Computed values

With HSE06 hybrid DFT, we obtain for a (101) slab of Zr2Sn in I4/mcm (film thickness 10.9 Å) (remark: doubtful: it includes the strain energy of another functional's geometry) a γ_surf of 1.62 J/m^2.

With AM05, we obtain for a (100) slab of CoPtCu2 in I4/mmm (film thickness 3.6 Å) (remark: doubtful: it includes the strain energy of another functional's geometry) a γ_surf of 2.35 J/m^2.

With vdW-DF3-opt2, we obtain for a (001) slab of NaSnF2Cl in P2_1/m (film thickness 7.7 Å) (remark: doubtful: it includes the strain energy of another functional's geometry) a γ_surf of 0.22 J/m^2.

Calculations on a (010) slab of ordered LaGa0.5Al2.5 in Amm2 (film thickness 6.6 Å) with r2SCAN+SOC (remark: doubtful: it includes the strain energy of another functional's geometry) yield a γ_surf of 1.23 J/m^2.

With HSE06 hybrid DFT, we obtain for the (001) surface of TaV5W6 in Immm (6.5 Å film) (remark: doubtful: it includes the strain energy of another functional's geometry) a γ_surf of 3.47 J/m^2.

With PET-MAD-S 1.6 (machine-learned potential), we obtain for a (110) slab of Ti3NbRu4 in P4/mmm (film thickness 6.5 Å) a γ_surf of 2.68 J/m^2.

With WC, we obtain for a (100) slab of Y2Ni2Sn in P4/mbm (film thickness 10.9 Å) (remark: doubtful: it includes the strain energy of another functional's geometry) a γ_surf of 1.62 J/m^2.

With LDA+U, we obtain for the (010) surface of TiVO4 in Imm2 (7.5 Å film) (remark: doubtful: it includes the strain energy of another functional's geometry) a γ_surf of 0.79 J/m^2.

Calculations on a (010) slab of Sr3Mg2Al4 in C2/m (film thickness 9.6 Å) with PET-OMat-S (machine-learned potential) yield a γ_surf of 0.61 J/m^2.

Calculations on a (10-10) slab of La3FeAl3Si2 in P-62m (film thickness 18.3 Å) with DFT (PBEsol) yield a γ_surf of 1.16 J/m^2.

With DFT (PBEsol), we obtain for the (110) surface of MoRh4 in I4/m (4.3 Å film) a γ_surf of 3.06 J/m^2.

With mBEEF, we obtain for a (110) slab of ScTi2Ru3 in P4/mmm (film thickness 8.7 Å) (remark: doubtful: it includes the strain energy of another functional's geometry) a γ_surf of 2.51 J/m^2.

Calculations on a (110) slab of Zr4Al in I4/m (film thickness 5.0 Å) with MACE-MPA-0 (machine-learned potential) yield a γ_surf of 1.76 J/m^2.

With GAM, we obtain for a (100) slab of Mg2ZnN2 in I4/mmm (film thickness 4.7 Å) a γ_surf of 1.42 J/m^2.

Calculations on a (10-10) slab of La6GaSn2 in P-62m (film thickness 7.1 Å) with PET-OMAD-S (machine-learned potential) yield a γ_surf of 0.71 J/m^2.

Calculations on the (11-20) surface of Cd2Zn2S3Te in R3m (4.0 Å film) with r2SCAN meta-GGA yield a γ_surf of 0.22 J/m^2.